DFT results

GGA-PBEsol run on ordered CsK0.5Rb0.5Te in P-4m2 finished: formation energy = -1.00 eV/atom
GGA-PBEsol run on CuGaSeTe in Cc finished: formation energy = -0.33 eV/atom
rVV10 run on Zr2S3Se in Pm finished: formation energy = -1.42 eV/atom
MACE-MPA-0 (machine-learned potential) run on ordered Mg0.4Zn0.6S0.6Se0.4 in Cm finished: formation energy = -0.98 eV/atom